* PdSr2Zn [R3m, #160]: HSE06 (remark: doubtful: it includes the strain energy of another functional's geometry) ΔH_f -0.50 eV per atom
* Ti3Nb2Ru5 [P2/m], (110) surface, 8.4 Å film: HSE06 theoretical band gap 0.00 eV
* CuKSe (11-20) [P6_3/mmc, #194], 6.2 Å thick film: HSE12s CBM depth below vacuum 2.29 eV
* EuSSe [Cm, #8]: PBEsol net spin moment 2.00 μB/atom
* F6PdRb, (11-20)-oriented film, thickness: approx. 8 Å, indexing: ordered cell, substitution: Br for outermost F: WC (remark: doubtful: the average over energy may be far from the value at the Fermi level itself, and can even change the other way) DOS within ~0.2 eV of E_F 0.685 states/eV per atom
* Al2Bi2Hf3Pt4Zr [C2, #5]: PET-MAD-S 1.6 (machine-learned potential) V/N 21.2 Å3/atom
* Mg2O4Si [Fd-3m, #227], point defect Sc_Mg, 1 out of 8: r²SCAN+rVV10 (remark: doubtful: it includes the strain energy of another functional's geometry) substitutional energy 0.69 eV
* AlGa5P6 [Pmm2, #25], neutral point defect V_P (site 3 of 4), vs. pure elements, 24 atoms/cell: HSE06 (remark: doubtful: it includes the strain energy of another functional's geometry) defect formation energy 3.88 eV